compound; system; functional; remark; result
a 3-atom Rh cluster on bare WC(0001), ending in W; lowest form found, unreacted with the surface; r2SCAN+rVV10; this method missed its lab check; "energy gain per atom on clustering of isolated adatoms (positive if clustering is favourable) 0.21 eV; energy to remove one atom from the cluster as an isolated adatom 0.52 eV; E_f/atom, referenced to the bulk metal -0.29 eV; binding energy per atom relative to free atoms (positive = bound) 6.08 eV"
monolayer WSe2 with an adsorbed Re_6 cluster; lowest-energy geometry found, no chemical reaction with the support; r2SCAN+rVV10; "this method missed its lab check; rests on an intact structure that is metastable against reacting with the surface"; "energy gain per atom on clustering of isolated adatoms (positive if clustering is favourable) 3.73 eV; energy to remove one atom from the cluster as an isolated adatom 5.65 eV; dissociation energy into adsorbed 4-atom and 2-atom clusters 6.95 eV; dissociation energy into adsorbed 3-atom and 3-atom clusters 7.46 eV"
a 6-atom Ti cluster on α-cristobalite SiO2(101) with 4.9 F per nm²; lowest form found, unreacted with the surface; r2SCAN+rVV10; "this method missed its lab check; an atom lies within the surface; rests on an intact structure that is metastable against reacting with the surface"; "energy gain per atom on clustering of isolated adatoms (positive if clustering is favourable) 2.65 eV; energy to remove one atom from the cluster as an isolated adatom 3.78 eV; E_f/atom, referenced to the bulk metal 1.98 eV; binding energy per atom relative to free atoms (positive = bound) 2.90 eV; dissociation energy into adsorbed 4-atom and 2-atom clusters 3.46 eV; dissociation energy into adsorbed 3-atom and 3-atom clusters 4.34 eV"
Au_2 on clean Ti-terminated TiN(111); lowest-energy geometry found, no chemical reaction with the support; r2SCAN+rVV10; "this method missed its lab check; the program warned about an electronic state; the slab's magnetism may be an artefact"; "energy gain per atom on clustering of isolated adatoms (positive if clustering is favourable) 0.06 eV; energy to remove one atom from the cluster as an isolated adatom 0.12 eV; E_f/atom, referenced to the bulk metal -0.78 eV; binding energy per atom relative to free atoms (positive = bound) 4.59 eV"
a 3-atom Cu cluster on monolayer MoSe2; lowest form found, unreacted with the surface; rev-vdW-DF2; the same calculation in r2SCAN+rVV10 missed its lab check; "energy gain per atom on clustering of isolated adatoms (positive if clustering is favourable) 0.63 eV; energy to remove one atom from the cluster as an isolated adatom 0.96 eV; E_f/atom, referenced to the bulk metal 1.72 eV; binding energy per atom relative to free atoms (positive = bound) 1.88 eV"
adsorbed rhodium cluster of 5 atoms on graphene; lowest-energy geometry found, no chemical reaction with the support; r2SCAN+rVV10; this method missed its lab check; "energy gain per atom on clustering of isolated adatoms (positive if clustering is favourable) 1.67 eV; energy to remove one atom from the cluster as an isolated adatom 2.29 eV; E_f/atom, referenced to the bulk metal 2.71 eV; binding energy per atom relative to free atoms (positive = bound) 3.07 eV; dissociation energy into adsorbed 3-atom and 2-atom clusters 3.61 eV"
a 2-atom Pt cluster on W(110); lowest form found, unreacted with the surface; PBEsol; the same calculation in r2SCAN+rVV10 missed its lab check; "energy gain per atom on clustering of isolated adatoms (positive if clustering is favourable) 0.05 eV; energy to remove one atom from the cluster as an isolated adatom 0.10 eV; E_f/atom, referenced to the bulk metal -0.73 eV"
a 4-atom Ag cluster on bare cubic TaN(100), distorted; lowest form found, unreacted with the surface; PBEsol; "the same calculation in r2SCAN+rVV10 missed its lab check; a soft, vacancy-free slab, unlike the real crystal"; "energy gain per atom on clustering of isolated adatoms (positive if clustering is favourable) 0.43 eV; energy to remove one atom from the cluster as an isolated adatom 0.77 eV; E_f/atom, referenced to the bulk metal 0.73 eV; binding energy per atom relative to free atoms (positive = bound) 2.36 eV; dissociation energy into adsorbed 2-atom and 2-atom clusters 0.92 eV"
a 2-atom Ni cluster on bare Ge(100), with buckled dimers (p(2×2)); lowest form found, including any reaction with the surface; HSE06+D3(BJ)//r2SCAN+rVV10; "the same calculation in r2SCAN+rVV10 missed its lab check; an atom lies within the surface; it reacts with the surface, and a lower structure may well be missing"; "energy gain per atom on clustering of isolated adatoms (positive if clustering is favourable) 0.49 eV; binding energy per atom relative to free atoms (positive = bound) 3.23 eV"
adsorbed palladium cluster of 3 atoms on clean α-Al2O3(0001); lowest-energy geometry found, no chemical reaction with the support; r2SCAN+rVV10; "this method missed its lab check; the flat form isn't level"; "energy gain per atom on clustering of isolated adatoms (positive if clustering is favourable) 0.69 eV; energy to remove one atom from the cluster as an isolated adatom 1.37 eV; binding energy per atom relative to free atoms (positive = bound) 2.53 eV"
Mn4 cluster adsorbed on clean GaN(10-10); lowest-energy geometry found, no chemical reaction with the support; r2SCAN+rVV10; "this method missed its lab check; a much lower form may have been missed; the flat form isn't level"; "energy gain per atom on clustering of isolated adatoms (positive if clustering is favourable) 0.25 eV; energy to remove one atom from the cluster as an isolated adatom 0.72 eV; binding energy per atom relative to free atoms (positive = bound) 2.76 eV; dissociation energy into adsorbed 2-atom and 2-atom clusters 0.68 eV"
Ni 4-mer on Si(111) with a complete CH3 termination of one CH3 on every top Si atom; lowest-energy geometry found, no chemical reaction with the support; rev-vdW-DF2; "the same calculation in r2SCAN+rVV10 missed its lab check; an atom lies within the surface; may include a change of the surface itself; includes the cost of raising sunken adatoms to the surface; the flat form isn't level"; "energy gain per atom on clustering of isolated adatoms (positive if clustering is favourable) -0.06 eV; energy to remove one atom from the cluster as an isolated adatom -0.75 eV"
Ru_n cluster (n = 2) adsorbed on a 1T-phase SnS2 monolayer; lowest-energy geometry found, no chemical reaction with the support; HSE06+D3(BJ)//r2SCAN+rVV10; "the same calculation in r2SCAN+rVV10 missed its lab check; a much lower form may have been missed; rests on an intact structure that is metastable against reacting with the surface"; "energy gain per atom on clustering of isolated adatoms (positive if clustering is favourable) -1.09 eV; energy to remove one atom from the cluster as an isolated adatom -2.17 eV; binding energy per atom relative to free atoms (positive = bound) 3.33 eV"
a 3-atom Rh cluster on Ti(0001); lowest form found, unreacted with the surface; r2SCAN+rVV10; "this method missed its lab check; the slab's magnetism may be an artefact"; "energy gain per atom on clustering of isolated adatoms (positive if clustering is favourable) 0.21 eV; energy to remove one atom from the cluster as an isolated adatom 0.29 eV; E_f/atom, referenced to the bulk metal -0.73 eV; binding energy per atom relative to free atoms (positive = bound) 6.52 eV"
5-atom tin cluster on the (110) surface of tantalum; lowest-energy geometry found, no chemical reaction with the support; RPBE; the same calculation in r2SCAN+rVV10 missed its lab check; "energy gain per atom on clustering of isolated adatoms (positive if clustering is favourable) 0.24 eV; energy to remove one atom from the cluster as an isolated adatom 0.13 eV; binding energy per atom relative to free atoms (positive = bound) 3.83 eV; dissociation energy into adsorbed 3-atom and 2-atom clusters 0.34 eV"
6-atom tungsten cluster on the (0001) surface of ruthenium; lowest-energy geometry found, no chemical reaction with the support; PBEsol; "the same calculation in r2SCAN+rVV10 missed its lab check; a larger cell may hold a lower, longer shape"; "energy gain per atom on clustering of isolated adatoms (positive if clustering is favourable) 0.24 eV; energy to remove one atom from the cluster as an isolated adatom 0.67 eV; E_f/atom, referenced to the bulk metal 1.25 eV; binding energy per atom relative to free atoms (positive = bound) 7.90 eV; dissociation energy into adsorbed 4-atom and 2-atom clusters 1.44 eV; dissociation energy into adsorbed 3-atom and 3-atom clusters 1.33 eV"
a 2-atom Al cluster on Pt(111); lowest form found, unreacted with the surface; PBEsol; the same calculation in r2SCAN+rVV10 missed its lab check; "energy gain per atom on clustering of isolated adatoms (positive if clustering is favourable) -0.05 eV; energy to remove one atom from the cluster as an isolated adatom -0.10 eV; E_f/atom, referenced to the bulk metal -1.32 eV; binding energy per atom relative to free atoms (positive = bound) 5.13 eV"
Ti_3 cluster on uncovered β-Mo2N(001); lowest-energy geometry found, no chemical reaction with the support; r2SCAN+rVV10; "this method missed its lab check; the slab's magnetism may be an artefact"; "energy gain per atom on clustering of isolated adatoms (positive if clustering is favourable) 0.53 eV; E_f/atom, referenced to the bulk metal 0.26 eV; binding energy per atom relative to free atoms (positive = bound) 4.62 eV"
2-atom ruthenium cluster on the (111) surface of copper; lowest-energy geometry found, no chemical reaction with the support; PBEsol; the same calculation in r2SCAN+rVV10 missed its lab check; "energy gain per atom on clustering of isolated adatoms (positive if clustering is favourable) 1.05 eV; energy to remove one atom from the cluster as an isolated adatom 2.09 eV; E_f/atom, referenced to the bulk metal 2.85 eV; binding energy per atom relative to free atoms (positive = bound) 4.91 eV"
3-atom ruthenium cluster on the (110) surface of molybdenum; lowest-energy geometry found, no chemical reaction with the support; PBEsol; the same calculation in r2SCAN+rVV10 missed its lab check; "energy gain per atom on clustering of isolated adatoms (positive if clustering is favourable) 0.09 eV; energy to remove one atom from the cluster as an isolated adatom 0.24 eV; E_f/atom, referenced to the bulk metal 0.48 eV; binding energy per atom relative to free atoms (positive = bound) 7.29 eV"
a 5-atom Ti cluster on Ir(111); lowest form found, unreacted with the surface; PBEsol; the same calculation in r2SCAN+rVV10 missed its lab check; "energy gain per atom on clustering of isolated adatoms (positive if clustering is favourable) -0.51 eV; energy to remove one atom from the cluster as an isolated adatom -0.93 eV; E_f/atom, referenced to the bulk metal -0.85 eV; binding energy per atom relative to free atoms (positive = bound) 6.68 eV; dissociation energy into adsorbed 3-atom and 2-atom clusters -1.18 eV"
Rh4 on S-deficient monolayer MoS2 (freestanding, one S vacancy per 16 top S sites); lowest-energy geometry found, no chemical reaction with the support; r2SCAN+rVV10; "this method missed its lab check; each separated part has a vacancy of its own; rests on an intact structure that is metastable against reacting with the surface"; "energy gain per atom on clustering of isolated adatoms (positive if clustering is favourable) -0.60 eV; energy to remove one atom from the cluster as an isolated adatom -1.02 eV; dissociation energy into adsorbed 2-atom and 2-atom clusters 0.05 eV"
Al4 cluster adsorbed on clean InP(110); lowest-energy geometry found, no chemical reaction with the support; r2SCAN+rVV10; "this method missed its lab check; may include a change of the surface itself; rests on an intact structure that is metastable against reacting with the surface; the flat form isn't level"; "energy gain per atom on clustering of isolated adatoms (positive if clustering is favourable) 0.48 eV; energy to remove one atom from the cluster as an isolated adatom 1.03 eV; E_f/atom, referenced to the bulk metal 0.68 eV; binding energy per atom relative to free atoms (positive = bound) 3.06 eV; dissociation energy into adsorbed 2-atom and 2-atom clusters 1.43 eV"
3-atom Nb cluster on a single sheet of h-BN; lowest-energy geometry found, no chemical reaction with the support; rev-vdW-DF2; the same calculation in r2SCAN+rVV10 missed its lab check; "energy gain per atom on clustering of isolated adatoms (positive if clustering is favourable) 3.17 eV; energy to remove one atom from the cluster as an isolated adatom 5.16 eV; E_f/atom, referenced to the bulk metal 3.13 eV"
In2 cluster adsorbed on clean ZrN(100); lowest-energy geometry found, no chemical reaction with the support; PBEsol; the same calculation in r2SCAN+rVV10 missed its lab check; "energy gain per atom on clustering of isolated adatoms (positive if clustering is favourable) 0.32 eV; energy to remove one atom from the cluster as an isolated adatom 0.65 eV; binding energy per atom relative to free atoms (positive = bound) 2.69 eV"
Mo_n cluster (n = 3) adsorbed on a 1T-phase HfS2 monolayer; lowest-energy geometry found, no chemical reaction with the support; PBEsol; "the same calculation in r2SCAN+rVV10 missed its lab check; rests on an intact structure that is metastable against reacting with the surface"; "energy gain per atom on clustering of isolated adatoms (positive if clustering is favourable) -0.07 eV; energy to remove one atom from the cluster as an isolated adatom 0.69 eV; E_f/atom, referenced to the bulk metal 2.56 eV; binding energy per atom relative to free atoms (positive = bound) 4.56 eV"
a 5-atom Ag cluster on bare wurtzite ZnO(10-10); lowest form found, unreacted with the surface; r2SCAN+rVV10; this method missed its lab check; "energy gain per atom on clustering of isolated adatoms (positive if clustering is favourable) 0.90 eV; energy to remove one atom from the cluster as an isolated adatom 1.05 eV; E_f/atom, referenced to the bulk metal 0.91 eV; binding energy per atom relative to free atoms (positive = bound) 2.27 eV; dissociation energy into adsorbed 3-atom and 2-atom clusters 0.80 eV"
Ag2 cluster adsorbed on clean TiC(100); lowest-energy geometry found, no chemical reaction with the support; RPBE; the same calculation in r2SCAN+rVV10 missed its lab check; "energy gain per atom on clustering of isolated adatoms (positive if clustering is favourable) 0.18 eV; energy to remove one atom from the cluster as an isolated adatom 0.36 eV; E_f/atom, referenced to the bulk metal 0.81 eV; binding energy per atom relative to free atoms (positive = bound) 1.20 eV"
5-atom molybdenum cluster on the (111) surface of aluminum; lowest-energy geometry found, no chemical reaction with the support; PBEsol; "the same calculation in r2SCAN+rVV10 missed its lab check; rests on an intact structure that is metastable against reacting with the surface"; "energy gain per atom on clustering of isolated adatoms (positive if clustering is favourable) 1.60 eV; energy to remove one atom from the cluster as an isolated adatom 1.97 eV; E_f/atom, referenced to the bulk metal 1.87 eV; binding energy per atom relative to free atoms (positive = bound) 5.25 eV; dissociation energy into adsorbed 3-atom and 2-atom clusters 1.73 eV"
Ni5 cluster adsorbed on clean NiAl(110); lowest-energy geometry found, no chemical reaction with the support; RPBE; the same calculation in r2SCAN+rVV10 missed its lab check; "energy gain per atom on clustering of isolated adatoms (positive if clustering is favourable) 0.30 eV; E_f/atom, referenced to the bulk metal 0.60 eV; binding energy per atom relative to free atoms (positive = bound) 3.53 eV; dissociation energy into adsorbed 3-atom and 2-atom clusters 0.84 eV"
a 2-atom Ag cluster on Ag(111); lowest form found, unreacted with the surface; r2SCAN+rVV10; this method missed its lab check; "energy gain per atom on clustering of isolated adatoms (positive if clustering is favourable) 0.07 eV; energy to remove one atom from the cluster as an isolated adatom 0.14 eV; E_f/atom, referenced to the bulk metal 0.70 eV; binding energy per atom relative to free atoms (positive = bound) 2.47 eV"
a 3-atom Cu cluster on monolayer MoTe2; lowest form found, unreacted with the surface; r2SCAN+rVV10; this method missed its lab check; "energy gain per atom on clustering of isolated adatoms (positive if clustering is favourable) 0.48 eV; energy to remove one atom from the cluster as an isolated adatom 0.91 eV; E_f/atom, referenced to the bulk metal 1.90 eV; binding energy per atom relative to free atoms (positive = bound) 2.24 eV"